DFT results

formula  case  functional  r(Ge-F) at the TS, bond formed [Å]  r(Ge-H) at the TS, bond formed [Å]  fluorine-hydrogen distance in the transition-state geometry, for the bond that breaks [Å]  Ge-Ge distance at the transition state, a bond that the reaction breaks [Å]  lower bound on the imaginary-mode wavenumber of the transition state [cm^-1]
(111) surface of germanium with one H atop every top-layer Ge atom  etch step (*Ge)3GeBr + HF(g) → (*Ge)2GeBrF + *GeH (HF breaking the Ge-Ge back bond), surface area of 1.25 nm² per cell  r2SCAN+rVV10  1.99  1.74  1.18  3.10  751